tetragonal Cu4 Sc3 (I4/mmm) / DFT-PBEsol / elastic stiffness constant C13: 73.73 GPa / elastic stiffness constant C33: 115.4 GPa / elastic stiffness constant C44: 56.20 GPa / maximum local spin moment: 0.197 μ_B / Poisson's ratio (Hill): 0.312 / polycrystalline longitudinal sound velocity: 5.008 km/s